clean monoclinic ZrO$_2$($\bar{1}$11) surface, surface Zr atom (bonded to 6 O, and to N of the adsorbate; 1.1 Å below the adsorbate-free surface's top heavy atom) beside intact adsorbed HNMe2, coverage 0.75 per nm²; r2SCAN+rVV10; shortest bond length Zr-O: 2.09 Å; longest bond length Zr-O: 2.32 Å; bond length Zr-N (to the adsorbate): 2.40 Å